formula	case	method	remark	result
adsorbed NH₃ → adsorbed NH₂ + adsorbed H on Rh(111) bearing 2.5 Me-amd ligands per nm²	1.57 nm² cell, Me-amd: N,N'-dimethylacetamidinate	rev-vdW-DF2	not checked against measurements	energy change of the surface reaction, each species adsorbed on its own -0.02 eV
SiH₃SiH₂SiH₂ adsorbed on the CO-precovered Si-terminated CoSi₂(111) surface (3.6 CO/nm²)	1.12 nm² of surface per periodic cell	optB88-vdW//rev-vdW-DF2	the same calculation in rev-vdW-DF2 missed its lab check on clean surfaces; a pose with a barely broken bond is lower; an adsorbed state may be short-lived	weakening of adsorption relative to the clean surface (positive if weaker) 0.27 eV